Within optB86b-vdW on r2SCAN geometries, osmium diffusing by the vacancy mechanism in nickel silicide Ni2Si (space group #62) (Ni-substitutional, in a pair with V_Ni, axes chosen so that c > a > b) (remark: not checked against measurements) is found to have a solute-vacancy binding energy (positive if they attract) of 0.16 eV.

the reaction MoO2Cl2(g) + 5 SiH2I2(g) → MoSi2(s) + SiCl2(g) + 2 SiO(g) + 5/2 H2(g) + 5 HI(g) + 5 I(g) was studied in ωB97M-V with measured sublimation enthalpies and rev-vdW-DF2's formation energy of the solid (remark: this method missed its lab check), where its reaction enthalpy at 298 K equals 11.05 eV.

The etch step (*O)SiF3 + HCl(g) → *OH + SiClF3(g) (HCl breaking the last Si-O back bond; once the site has reacted with 2 HF) on α-quartz SiO2(10-10) with 7.6 vicinal silanols per nm² (periodic slab with a lateral area of 1.31 nm²) was studied in RPBE//r2SCAN+rVV10 (remark: not checked against measurements), where its adsorption energy before reaction (negative if bound) equals -0.01 eV, its reaction energy (from the separated reactants to the separated products) equals -0.21 eV, its reaction energy (from the separated reactants to the adsorbed products, before desorption) equals 0.18 eV and its desorption energy of the gaseous product equals -0.39 eV.

Within HSE06 on r2SCAN geometries, an O atom (bonded to 3 In and 1 Zn; 3.56 Å from the defect) at an O vacancy (charge +2; the missing O was bonded to 4 In; nearest metals In at 2.4 Å, In at 2.4 Å, In at 2.7 Å, In at 2.9 Å and Zn at 3.6 Å) in a-InZnO (In:Zn = 2:1) (remark: such values missed their lab check; a learned potential made the glass) is found to have a quadrupole coupling C_Q of ¹⁷O of 3.23 MHz.

Within HSE06 ΔSCF, a Ga atom (bonded to 3 O at 1.86 to 1.89 Å and 1 N at 1.93 Å; bonded to the added N; 0.4 Å into the amorphous InGaZn4O7 from the interface) at an O vacancy with added N (charge +1; 0.2 Å into the amorphous HfO2 from the interface) in a stack of amorphous InGaZn4O7 capped with amorphous HfO2 (remark: atoms' shifts narrowly missed their lab check; one small model of the interface) is found to have a core-level Ga 2p binding-energy shift (relative to the same atom without the defect) of -0.02 eV.

A C atom (bonded to 3 H and N; one of 4 alike) of intact adsorbed Hf(NEtMe)4 on clean AlN(10-10) slab (θ = 0.59 nm⁻²) was studied in PBEsol ΔSCF on r2SCAN+rVV10 geometries (remark: its lab check passed, but had no case like this; partly dissociated, with a bond stretched by over 18%; at best metastable, as a reacted form is lower), where its core-level C 1s binding energy (from the vacuum level of the adsorbate-free surface, calibrated to one measured line) equals 290.26 eV.

La(Ni) in nickel silicide NiSi2 (space group #225) was studied in RPBE on r2SCAN geometries (remark: not checked against measurements), where its solution energy (against bulk La and bulk Ni) equals 5.02 eV.

Within PBEsol ΔSCF on HSE06 geometries, a Ga atom (bonded to 5 O at 1.86 to 2.00 Å; 2.7 Å from the defect's centre; 0.8 Å into the amorphous InGaZnO4 from the interface) at an O vacancy with added S (charge +6; 2.3 Å into the amorphous InGaZnO4 from the interface) in a stack of amorphous InGaZnO4 capped with amorphous Al2O3 (remark: atoms' shifts narrowly missed their lab check; one small model of the interface; includes a wider rearrangement of the stack; an unsure alignment; atoms move off their sites; the passivant doesn't stay bonded at the defect) is found to have a core-level Ga 2p binding-energy shift (relative to the same atom without the defect) of 1.18 eV, an initial-state part of the Ga 2p shift (relative to the same atom without the defect) of 1.16 eV and a final-state (screening) part of the Ga 2p shift (relative to the same atom without the defect) of 0.02 eV.